First-principles data

Within DFT-r2SCAN, tetragonal La5Mg3 (No. 123) is found to have an imaginary dielectric function ε_2 (interband only) at 0.5 eV of 65, an imaginary dielectric function ε_2 (interband only) at 0.75 eV of 46, an imaginary dielectric function ε_2 (interband only) at 1 eV of 36, an imaginary dielectric function ε_2 (interband only) at 1.25 eV of 30, an imaginary dielectric function ε_2 (interband only) at 1.5 eV of 26 and an imaginary dielectric function ε_2 (interband only) at 2 eV of 20.